## AgBiBaSSe2 (Cmcm, no. 63)
PET-OMAD-S+D3(BJ) (machine-learned potential) results
bulk modulus: 56 GPa

## RhCu2Al3 (P-3m1), (11-20) surface, 8.4 Å film
DFT-HSE06 results
remark: doubtful: it includes the strain energy of another functional's geometry
surface energy: 1.39 J/m²

## Ti3V2C5 (C2/m), (010) surface, 4.2 Å film
PET-OMAD-S (machine-learned potential) results
surface energy: 1.84 J/m²

## Fe12SrO19 (P63/mmc, no. 194)
PBEsol+DMFT results
largest lasting moment of a d shell in the paramagnet: 4.706 μB
largest instantaneous moment of a d shell: 4.732 μB

## Mg6Ba6AsP5H6 (P31m, no. 157)
mBEEF results
energy of formation: -0.93 eV per atom

## Sc3GeTe2 (Fddd, no. 70)
DFT-r2SCAN results
volume: 24.1 Å³ per atom

## η-carbide-type Ni2Ti4O, point defect Pt_Ni, substituted fraction x = 1/8
BEEF-vdW results
density of states within about 0.4 eV of the Fermi level: 1.057 states/eV per atom
spin polarisation near the Fermi level: 5.07 %
net spin moment of the cell: 4.33 μB
largest spin moment on one atom: 0.269 μB

## Pd3Au4FeMn (Cm, no. 8)
r2SCAN+rVV10 results
volume: 15.6 Å³ per atom

## Hf2SnS2Se4 (P3m1), As substituting for Se (site 2 of 4), 1 in 16
r2SCAN+D3(BJ) results
lattice constant a: 3.729 Å
lattice constant c: 18.22 Å
mean distance from the doped site to its 3 nearest neighbours: 2.639 Å
change in volume per atom: -0.758 %

## Sc8TeS3 (I4mm)
v2-sregTM results
density of states within about 0.4 eV of the Fermi level: 0.800 states/eV per atom

## Sb2STe2 (R-3m, no. 166), freestanding sheet, 1 monolayer
HSE06+D3 results
mean distance to the nearest neighbour: 2.920 Å
height between the outermost atoms: 6.799 Å
lattice constant a: 4.122 Å

## Ti2ZrBa3O9 (P-3m1, no. 164)
PBEsol+U results
computed widest gap near the Fermi level: 2.331 eV
computed gap between filled and empty levels: 2.331 eV

## CaRh2Si2 (I4/mmm), Ga substituting for Si, 1 in 10
DFT-r2SCAN results
lattice constant a: 4.089 Å
lattice constant c: 10.02 Å
mean distance from the doped site to its 5 nearest neighbours: 2.494 Å
change in volume per atom: 0.980 %

## AlMn2Si (I4/mmm, no. 139)
DFT-r2SCAN results
net moment: 1.20 μB per atom

## AlPtSc (Pnma, no. 62), neutral point defect Al_i, 24-atom cell, chemical potentials of the pure elements
rSCAN results
remark: doubtful: it includes the strain energy of another functional's geometry
defect formation energy: 2.03 eV

## Cu5Sc6Mg (010) surface (Cmmm, no. 65), thickness t = 13.8 Å
DFT-HSE06 results
computed band gap: 0.00 eV